DFT results

Formula	Space group	System	Functional	Remark	Result
CrSiSe₃	R-3	-	r²SCAN+rVV10	-	√⟨u_c²⟩ of Cr at 298 K 0.109 Å; rms thermal displacement of Cr atoms normal to the c axis at 298 K 0.083 Å; √⟨u_c²⟩ of Si at 298 K 0.114 Å; rms thermal displacement of Si atoms normal to the c axis at 298 K 0.084 Å; √⟨u_c²⟩ of Se at 298 K 0.111 Å; rms thermal displacement of Se atoms normal to the c axis at 298 K 0.086 Å
Mg2HfTiN4	P2/m	electrons	r²SCAN + spin-orbit coupling	The undoped crystal's own electrons and holes change the coefficient by 10 μV/K or more up to 10¹⁸ per cm³ at 900 K, and the second set's often at heavier doping and lower temperature too. Those values hang on the gap, and on giving electrons and holes the same relaxation time. r2SCAN usually makes a gap too narrow. HSE06 gives these bands a gap of 1.54 eV	Seebeck coefficient (1e+18 cm⁻³ doping, 900 K) -479 μV/K; Seebeck coefficient (1e+19 cm⁻³ doping, 900 K) -461 μV/K; Seebeck coefficient (1e+20 cm⁻³ doping, 900 K) -273 μV/K; Seebeck coefficient (1e+21 cm⁻³ doping, 900 K) -116 μV/K
barium thallium bromide (Ba₃TlBr)	P2₁/m	300 K	r²SCAN+rVV10	metallic, and in good metals electrons carry most of the heat; the lattice part leaves out scattering by electrons, so may be too high	phononic part of the thermal conductivity for heat flow along the crystallographic a axis 0.49 W/mK; phonon thermal conductivity along b 0.60 W/mK; c-axis lattice thermal conductivity 0.45 W/mK
K₂CdCr₂O₈·2H₂O	P-1	positive charge carriers (holes)	HSE06 + spin-orbit coupling	-	Seebeck coefficient (1e+18 cm⁻³ doping, 600 K) 719 μV/K; Seebeck coefficient (1e+19 cm⁻³ doping, 600 K) 520 μV/K; Seebeck coefficient (1e+20 cm⁻³ doping, 600 K) 324 μV/K; Seebeck coefficient (1e+21 cm⁻³ doping, 600 K) 138 μV/K
EuPtSi	P213	-	r2SCAN	-	theoretical energy gap 0.00 eV
InS	Pnnm	-	r2SCAN	-	slope of ω(P) for the highest-energy phonon 0.0 cm-1/GPa; mode Grüneisen parameter γ of the highest optical phonon 0.00; lowest mode Grüneisen constant from 50 cm-1 upwards -0.8; bulk modulus 20 GPa
cadmium beryllium telluride (Cd₃BeTe₄)	P-43m	free carriers (electrons)	HSE06 + spin-orbit coupling	-	Seebeck coefficient (1e+18 cm⁻³ doping, 600 K) -327 μV/K; Seebeck coefficient (1e+19 cm⁻³ doping, 600 K) -148 μV/K; Seebeck coefficient (1e+20 cm⁻³ doping, 600 K) -53 μV/K
YB₂C₂	P4/mbm	-	r²SCAN + spin-orbit coupling	The undoped crystal's own electrons and holes change the coefficient by 10 μV/K or more up to 10²¹ per cm³ at 300 K, up to 10²¹ at 600 K and up to 10²¹ at 900 K, and the second set's often at heavier doping and lower temperature too. Those values, of which some even have their sign reversed, hang on the overlap, and on giving electrons and holes the same relaxation time. r2SCAN can close a real gap. HSE06 gives these bands no gap	undoped conductivity σ along lattice vector a divided by scattering time τ at room temperature 560 ×10¹⁸ per Ω m s; undoped conductivity σ along lattice vector a divided by scattering time τ at 600 K 560 ×10¹⁸ per Ω m s; undoped conductivity σ along lattice vector a divided by scattering time τ at 900 K 550 ×10¹⁸ per Ω m s; relaxation-time-normalized electrical conductivity of the undoped crystal parallel to the c axis at room temperature 560 ×10¹⁸ per Ω m s; relaxation-time-normalized electrical conductivity of the undoped crystal parallel to the c axis at 600 K 550 ×10¹⁸ per Ω m s; relaxation-time-normalized electrical conductivity of the undoped crystal parallel to the c axis at 900 K 540 ×10¹⁸ per Ω m s